First-principles data

| compound | case | method | remark | result |
|---|---|---|---|---|
| amorphous In-Ga oxide (In:Ga = 1:1) | In atom (neighbours O at 2.07, 2.08, 2.09 and 2.31 Å; H at 1.83 Å; nearest metal In at 3.28 Å; 1.83 Å from the defect) at an O vacancy holding one H (charge -1; as H on metal; the missing O was bonded to 3 In and 1 Ga; nearest metals Ga at 1.7 Å, In at 2.0 Å, In at 2.4 Å, In at 2.7 Å and In at 2.9 Å) | LAK ΔSCF on r2SCAN geometries | not checked against measurements; a learned potential made the glass; the structure isn't a minimum in HSE06; it may ionize in a larger cell; metals trap two of the electrons, and in HSE06 such forms are almost never as stable as charge +1; without the cell's charged background, about 0.2 eV higher per unit of positive charge | core-level In 3d binding-energy shift (relative to its element's mean in the defect-free film) -0.14 eV |
| amorphous indium zinc oxide with an atomic In:Zn ratio of 1:1 | In atom (with a share of the trapped electrons; neighbours O at 2.22, 2.27, 2.29 and 2.58 Å; H at 2.02 Å; nearest metal Zn at 2.79 Å; 1.53 Å from the defect) at an O vacancy with one H 2.3 Å away (charge -1; as H on metal; the missing O was bonded to 1 In and 3 Zn; the metals nearest to the vacant site are In at 1.5 Å, Zn at 1.7 Å, Zn at 1.9 Å, Zn at 2.4 Å and Zn at 3.4 Å) | r2SCAN ΔSCF | not checked against measurements; a learned potential made the glass; it may ionize in a larger cell; metals trap two of the electrons, and in HSE06 such forms are almost never as stable as charge +1; without the cell's charged background, about 0.2 eV higher per unit of positive charge | core-level In 3d binding-energy shift (relative to its element's mean in the defect-free film) 0.03 eV |
| amorphous In-Zn oxide (In:Zn = 5:1) | In atom (neighbours O at 2.11, 2.12, 2.13, 2.24, 2.26 and 2.34 Å; nearest metal Zn at 2.94 Å; 2.69 Å from the defect) at interstitial H (charge +1; as a hydroxyl; nearest metals Zn at 2.5 Å, Zn at 2.5 Å, In at 2.7 Å, In at 2.7 Å and In at 2.8 Å) | LAK ΔSCF on r2SCAN geometries | not checked against measurements; a learned potential made the glass; without the cell's charged background, about 0.2 eV higher per unit of positive charge | core-level In 3d binding-energy shift (relative to its element's mean in the defect-free film) -0.20 eV |
| amorphous indium gallium oxide with an atomic In:Ga ratio of 1:2 | In atom (neighbours O at 2.05, 2.11, 2.17, 2.17 and 2.24 Å; nearest metal Ga at 3.13 Å), defect-free, quenched sample 6 | HSE06 ΔSCF on r2SCAN geometries | not checked against measurements; a learned potential made the glass | core-level In 3d binding-energy shift (relative to its element's mean in the defect-free film) 0.22 eV |
| amorphous InGaZnO4 (cooled at 270 K/ps) | In atom (with a share of the trapped electrons; neighbours O at 2.16, 2.28, 2.37 and 2.57 Å; nearest metal Zn at 2.99 Å; 2.62 Å from the defect) at interstitial H (charge -1; as a hydroxyl; nearest metals In at 2.4 Å, In at 2.6 Å, Zn at 2.6 Å, Zn at 2.8 Å and Ga at 2.9 Å) | r2SCAN ΔSCF | not checked against measurements; a learned potential made the glass; it may ionize in a larger cell; metals trap two of the electrons, and in HSE06 such forms are almost never as stable as charge +1; includes a lasting rearrangement of the glass; without the cell's charged background, about 0.2 eV higher per unit of positive charge | core-level In 3d binding-energy shift (relative to its element's mean in the defect-free film) -0.58 eV |
| amorphous In-Ga-Zn-O (In:Ga:Zn = 10:1:1) | In atom (with a share of the trapped electrons; neighbours O at 2.06, 2.14, 2.15 and 2.45 Å; nearest metal In at 2.85 Å; 2.05 Å from the defect) at an O vacancy (charge 0; the missing O was bonded to 3 In and 1 Zn; nearest metals In at 2.1 Å, In at 2.1 Å, Zn at 2.6 Å, In at 2.9 Å and Zn at 3.7 Å) | LAK ΔSCF on r2SCAN geometries | not checked against measurements; a learned potential made the glass | core-level In 3d binding-energy shift (relative to its element's mean in the defect-free film) -0.30 eV |
| amorphous Al2O3 on amorphous In3GaZn2O8 | In atom (bonded to 4 O at 2.06 to 2.22 Å and 1 N at 2.16 Å; bonded to the added N; 6.4 Å into the amorphous In3GaZn2O8 from the interface) at an O vacancy with added N (charge -1; 6.8 Å into the amorphous In3GaZn2O8 from the interface) in a stack | PBEsol ΔSCF on HSE06 geometries | atoms' shifts narrowly missed their lab check; one small model of the interface; includes a wider rearrangement of the stack | core-level In 3d binding-energy shift (relative to the mean line inside the amorphous In3GaZn2O8 without the defect) -0.53 eV; initial-state part of the In 3d shift (relative to the mean line inside the amorphous In3GaZn2O8 without the defect) -0.43 eV; final-state (screening) part of the In 3d shift (relative to the mean line inside the amorphous In3GaZn2O8 without the defect) -0.10 eV |
| CuAu-type In0.5Ga0.5As | Pt atom occupying a Ga lattice site (PtGa), In and Ga in alternate (001) planes (the real alloy is mostly random), charge -1, atom: In with 4 As at 2.63 to 2.65 Å, 4.1 Å from the defect | HSE06 ΔSCF on r2SCAN geometries | such values missed their lab check, which had only other elements; one k-point can split like atoms by about 0.3 eV | core-level In 3d binding-energy shift (relative to the perfect crystal) -0.29 eV |
| amorphous In2O3 | In atom (neighbours O at 2.12, 2.12, 2.14, 2.20, 2.25 and 2.38 Å; nearest metal In at 3.32 Å; 2.42 Å from the defect) at interstitial H (charge +1; as a hydroxyl; nearest metals In at 2.4 Å, In at 2.6 Å, In at 2.7 Å, In at 2.9 Å and In at 3.0 Å) | HSE06 ΔSCF on r2SCAN geometries | not checked against measurements; a learned potential made the glass; without the cell's charged background, about 0.2 eV higher per unit of positive charge | core-level In 3d binding-energy shift (relative to its element's mean in the defect-free film) 0.07 eV |
| amorphous In-Ga-Zn oxide (In:Ga:Zn = 2:3:1) | In atom (neighbours O at 2.08, 2.09, 2.11, 2.16 and 2.29 Å; nearest metal Ga at 3.00 Å; 2.31 Å from the defect) at an O vacancy (charge +2; the missing O was bonded to 2 In and 2 Ga; nearest metals Ga at 2.1 Å, In at 2.3 Å, Ga at 2.4 Å, In at 2.7 Å and Ga at 3.3 Å) | HSE06 ΔSCF on r2SCAN geometries | not checked against measurements; a learned potential made the glass; without the cell's charged background, about 0.2 eV higher per unit of positive charge | core-level In 3d binding-energy shift (relative to its element's mean in the defect-free film) 0.49 eV |
| amorphous In-Ga-Zn-O (In:Ga:Zn = 2:1:3) | In atom (neighbours O at 2.10, 2.11, 2.15, 2.29 and 2.42 Å; H at 1.90 Å; nearest metal In at 3.15 Å; 1.9 Å from the defect) at an O vacancy holding two H (charge 0; as two H on metals; the missing O was bonded to 2 In and 2 Zn; nearest metals In at 2.2 Å, In at 2.2 Å, Zn at 2.4 Å, Zn at 3.1 Å and Zn at 3.1 Å) | r2SCAN ΔSCF | not checked against measurements; a learned potential made the glass | core-level In 3d binding-energy shift (relative to its element's mean in the defect-free film) -0.34 eV |
| amorphous In-Ga-Zn-O (In:Ga:Zn = 3:1:2) | nearest metal to an H on metal at an O vacancy holding two H (charge 0) | HSE06 ΔSCF on r2SCAN geometries | not checked against measurements; a learned potential made the glass; some sites include a lasting rearrangement of the glass | core-level In 3d binding-energy shift (relative to its element's mean in the defect-free film, mean over 8 sites where that is In) 0.13 eV; core-level In 3d binding-energy shift (relative to its element's mean in the defect-free film, lowest of 8 sites where that is In) -0.20 eV; core-level In 3d binding-energy shift (relative to its element's mean in the defect-free film, highest of 8 sites where that is In) 0.44 eV; scatter (1σ) of the core-level In 3d binding-energy shift (over 8 sites where that is In) 0.19 eV; core-level In 3d binding-energy shift (relative to its element's mean in the defect-free film, mean over the 3 sites where it's bonded to 4 O and 1 H) 0.14 eV; core-level In 3d binding-energy shift (relative to its element's mean in the defect-free film, mean over the 3 sites where it's bonded to 5 O and 1 H) 0.15 eV |